First-principles data

compound & space group & theory & remark & directional harmonic mean hole mass ⟨1/m_h*⟩⁻¹ [mₑ] \\
\hline
trigonal TiLuSbO6 & P312 & LDA & doubtful & 2.341 \\